{"formula": "Ag₅CsF₈", "sg": "C2/m", "xc": "r2SCAN", "magnetic moment [μ_B/atom]": 0.14}
{"formula": "Li₂MnAsO₇C", "sg": "P2₁/m", "xc": "r²SCAN+U", "mean Bader effective charge QB of Li [e]": 0.93, "mean Bader effective charge QB of Mn [e]": 1.87, "mean Bader effective charge QB of C [e]": 2.37, "mean Bader effective charge QB of As [e]": 2.86, "mean Bader effective charge QB of O [e]": -1.28}
{"formula": "NiCr2PaO8", "sg": "I-4m2", "xc": "r²SCAN+U", "effective density of states in the valence band at 300 K [per cm³]": 8.9e+19, "E(VB) − E(VB−1) in the spin channel of the valence-band maximum [eV]": 0.27, "energy distance to the opposite-spin VBM [eV]": 2.06}
{"formula": "Zn₃AgPt₄La₂", "sg": "P4̄m2", "xc": "r2SCAN", "real part of the dielectric function at 633 nm": -5.6, "ε″(633 nm)": 16}
{"formula": "K₂Rb₂Sb₂O₅", "sg": "Cm", "xc": "r2SCAN", "E_form [eV/atom]": -1.65}
{"formula": "Zn₂₃Tm₆", "sg": "Fm3̄m", "xc": "r2SCAN", "number of electrons outside the atoms per formula unit": 0.17}
{"formula": "InNiBi₂O₆", "sg": "Pc", "xc": "r²SCAN+U", "absolute value of the nuclear quadrupole coupling constant of indium [MHz]": 92.0, "In NQR frequency ν_NQR (highest line) [MHz]": 15.0}
{"formula": "ZnCu₂B₂O₆", "sg": "P2₁/c", "xc": "r2SCAN", "electron effective mass [m₀]": 16.00}
{"formula": "Ga₂Rh₅As", "sg": "Pbam", "xc": "r2SCAN", "ωp [eV]": 2.56, "RMS Fermi velocity [×10⁵ m/s]": 2.22, "ρ0λ product [×10⁻¹⁶ Ω m²]": 18.2, "plasma frequency along the direction where it is lowest [eV]": 2.22, "largest principal plasma frequency [eV]": 2.96, "resistivity × MFP along the best axis [×10⁻¹⁶ Ω m²]": 14.2}
{"formula": "Ga₄AgPd₃Sr₂", "sg": "P4̄m2", "xc": "r2SCAN", "remark": "metallic, and in good metals electrons carry most of the heat", "B/G ratio": 4.21, "longitudinal elastic wave velocity (vl) [km/s]": 3.87, "transverse acoustic velocity [km/s]": 1.64, "average sound speed v_avg [km/s]": 1.86, "TD [K]": 203, "minimum phonon thermal conductivity [W/m·K]": 0.53}
{"formula": "SnPt₂Rh₈", "sg": "C2/m", "xc": "r2SCAN", "bulk resistivity times mean free path along the axis where the product is largest [×10⁻¹⁶ Ω m²]": 12.5}
{"formula": "Ba4BiS2", "sg": "Cmcm", "xc": "r²SCAN+rVV10", "E_form [eV/atom]": -1.79}